First-principles data

Crystal; Space group; Case; Theory; Remark; Result
bixbyite In2O3; Ia-3; interstitial Cu, in the lowest form on its migration path; DFT-PBEsol; not checked against measurements; "minimum eigenvalue of the elastic dipole tensor P(q = +1), electron chemical potential at the VBM (positive for a defect that expands the host) 7.3 eV; middle of the three eigenvalues of the elastic dipole P, charge state q = +1, Fermi level pinned at the VBM, P > 0 for expansion 13.6 eV; highest principal component of the elastic dipole tensor, P_max (charge state +1, Fermi level at the valence band maximum, positive for expansion of the host) 14.0 eV"
monoclinic HfO2; P21/c; vanadium (V, which isn't a vacancy) on Hf's site, in its lowest form at each charge; DFT-HSE06; "the supercell may bias an open shell's anisotropy; not checked against measurements"; "strain derivative of the defect formation energy, dE_f/dε, for biaxial tension in the (001) plane, q = -1, E_F at the VBM 26 meV/%; rate of change of formation energy with axial tensile strain, stress applied along [100] only, charge -1, electron chemical potential at the valence band maximum -26 meV/%"
ZrO₂:Yb (Pca2₁, 12.5% cation-site substitution, 3.12% of O sites vacant for charge balance); -; zero stress, single Zr₂₈Yb₄O₆₂ SQS, lowest-energy unconstrained switching path found, 32 f.u. reversed; HSE06 on r2SCAN+rVV10 geometries; 4f levels left out; theoretical band gap (at the transition state) 5.26 eV
zirconium disilicide (ZrSi₂); #63; randomly placed Zr vacancies, 5.9 defects per 100 lattice sites, i.e. 18% of the Zr sublattice, static lattice, directionally averaged; r2SCAN + Kubo-Greenwood on PBEsol geometries; not checked against measurements; "residual electrical resistivity 142 μΩ·cm; residual resistivity per unit defect concentration 24 μΩ cm per % of sites"
reaction Ni(CH2CHCH2)Cp(g) + 2 SiH4(g) → NiSi2(s) + 4 C2H2(g) + 5 H2(g); -; -; CCSD(T) with measured sublimation enthalpies and rev-vdW-DF2's formation energy of the solid; -; ΔH_298K for the reaction 5.83 eV
polar orthorhombic (Pca21) ZrO2 with Ti on 6.25% of the cation sites; -; (111) film at 0% biaxial strain, one quasi-random Zr30Ti2O64 cell, uniform polarization reversal with the polar and spacer layers swapping roles; DFT-PBEsol; "the same calculation in r2SCAN+rVV10 missed its lab check; real films switch at far lower fields"; "intrinsic coercive field from the maximum slope of the switching path, forward 10.0 MV/cm; intrinsic coercive field for backward switching, from the steepest slope of the energy path 9.7 MV/cm"
surface-bound AlH(CH₃)Cl on aluminum-terminated RuAl(100); -; -; rev-vdW-DF2; -; "d(Al–Cl) in the adsorbate 2.31 Å; d(Al–H) in the adsorbate 1.76 Å"
CNH₂* → CNH* + H* on Hf/N-terminated HfN(100); -; -; r2SCAN+rVV10//rev-vdW-DF2; "the same calculation in rev-vdW-DF2 missed its lab check; the program warned about an electronic state"; forward barrier E_a,fwd, referenced to the adsorbed reactant 0.70 eV
SiBr3 adsorbed on Mo(111); -; -; r2SCAN+rVV10//rev-vdW-DF2; the same calculation in rev-vdW-DF2 missed its lab check; formation energy taking HBr(g), SiH₄(g) and H₂(g) as reference states -5.67 eV
dissociative electron capture by gaseous WCl₅(SH) to give WCl₄(SH)⁻ and atomic chlorine; -; -; r2SCAN-D4//ωB97X-D3(BJ); not checked against measurements; 0 K thermochemical threshold energy -0.89 eV
the reaction H2* + O* → OH* + H* on Si-terminated Mo3Si(110); -; -; rev-vdW-DF2; -; "H–H separation in the transition state of the bond undergoing scission 0.95 Å; d_TS(H-O), forming bond 1.37 Å; ν_imag of the transition state (magnitude, slab frozen) 952 cm^-1; q_Bader(ads) at the TS -1.30 e; zero-point energy correction to the forward activation energy -0.04 eV"
bare (0001) surface of α-Al₂O₃; -; "C atom (bonded to 3 H and N; one of 6 alike) of intact adsorbed SiH(NMe2)3, adsorbed at an areal density of 0.73/nm²"; HSE06 ΔSCF on r2SCAN+rVV10 geometries; not checked against measurements; C 1s XPS chemical shift vs. gas-phase SiH[N(CH3)2]3 (C bonded to 3 H and N) 0.41 eV
dissociative attachment process e + RuCl(CO)₄ → Cl⁻ + Ru(CO)₄ in the gas phase; -; -; ωB97M-V//ωB97X-D3(BJ); not checked against measurements; 0 K thermochemical threshold energy -0.64 eV
β-silicon nitride; -; B atom occupying a Si lattice site, q = 0, S = 1/2, approximate Cs symmetry; r2SCAN on HSE06 geometries; -; "net spin magnetization summed over all B sites -0.01 electrons; net spin magnetization summed over all N sites 1.02 electrons; net spin magnetization summed over all Si sites -0.01 electrons"
B in place of Al at the 180° domain wall on (21-30) in wurtzite AlN; -; an IDB* with a kink every 2½ cells, whose step moves those kinks, at +4% biaxial strain across the polar axis, charge 0, one defect per 83 Å² of wall; HSE06 on r2SCAN+rVV10 geometries; not checked against measurements; "E_b to the domain wall (positive if attractive) 0.214 eV; absolute energy difference between the two domains 0.000 eV"
amorphous oxide with a metal composition of In:Ga:Zn = 5:1:3; -; In atom (bonded to 5 O at 2.07 to 2.31 Å), quenched sample no. 2, free of defects; HSE06 on r2SCAN geometries; "such values missed their lab check, which had only other elements; a learned potential made the glass"; ¹¹⁵In nuclear quadrupole coupling constant (C_Q) -181 MHz